Computed values

With r2SCAN, we obtain for the Sc-Co-Pt compound Sc$_{5}$CoPt$_{4}$ (P4/mmm) a nearest-neighbour bond length d(Sc–Co) of 2.78 Å and a nearest-neighbour bond length d(Sc–Pt) of 2.82 Å.

Calculations on alpha-V$_{4}$As$_{3}$ with r2SCAN yield a nearest-neighbour bond length d(V–As) of 2.47 Å.

With r2SCAN, we obtain for scandium tungsten silicide (ScWSi) (Pnma) a nearest-neighbour bond length d(W–Si) of 2.53 Å and a nearest-neighbour bond length d(Sc–Si) of 2.75 Å.

With r2SCAN+rVV10, we obtain for FrCmTe$_{2}$ (P6$_{3}$/mmc) a nearest-neighbour distance d(Cm–Te) of 3.16 Å and a nearest-neighbour bond length d(Fr–Te) of 3.85 Å.